DFT results

At the DFT-r2SCAN level, Ba4PdCu3 [#25] shows a width of the hyperbolic frequency range of 0.00 eV and an average interband contribution to Im(ε) in the 800–2500 nm range of 21.
According to DFT-r2SCAN, Y4RuSe3 [#65] has a principal component of the electric field gradient at the ruthenium site of 21.2 ×10²¹ V/m², an EFG asymmetry parameter η at the Ru site of 0.49, a Ru quadrupolar coupling constant C_Q (absolute value) of 236 MHz and a max. NQR freq. (Ru) of 67.7 MHz.
According to DFT-r2SCAN, La2YMg6 [#191] has a smallest magnesium–magnesium separation d_min of 3.03 Å, a smallest lanthanum–lanthanum separation d_min of 3.37 Å and a smallest yttrium–yttrium separation d_min of 3.37 Å.
At the r2SCAN+rVV10 level, InSbBr6 [#5] shows an in-plane electron mass of 1.1 m0, a density of states effective mass for electrons of 1.9 m0, an effective density of states for electrons at T = 300 K of 6.6e+19 per cm³, an energy difference between the first and second conduction bands of 0.65 eV, a m_h* of 1.9 m0 and a hole mass m_h along the layers of 2.1 m0.
According to DFT-r2SCAN, Sc5Ir4Sn [#123] has an unscreened free-carrier plasma energy ħω_p of 3.76 eV, a minimum unscreened ħω_p over polarizations of 3.67 eV, a lowest plasmon energy of 12.83 eV, a localised surface plasmon Q factor (−ε_1/ε_2) for 633 nm light of 0.38, a solar absorptance of an opaque sample of 41 % and a luminous transmittance of a 10 nm thick film of 29 %.
At the r2SCAN+rVV10 shifted to the HSE06 gap level, Li2PtI6 [#148] shows an ordinary refractive index at 589 nm of 3.69 and a RI at 589 nm (along c) of 3.78.
At the DFT-r2SCAN level, YPt4CuGa2 [#166] shows a plasma energy ħω_p of 4.88 eV, a square root of the mean-square Fermi velocity of 6.85 ×10⁵ m/s, a ρ_0 × λ of 15.2 ×10⁻¹⁶ Ω m², a minimum plasma energy ħω_p of 3.19 eV, a largest intraband plasma frequency of 5.53 eV and a figure of merit ρλ along the optimal transport axis of 11.8 ×10⁻¹⁶ Ω m².
At the r2SCAN+rVV10 level, Y4P3 [#166] shows a lightness (L*) of 58, a CIELAB a* (+ red, − green) of 12, a CIELAB b* (+ yellow, − blue) of -8 and a colour coordinate C* (CIELAB) of 15.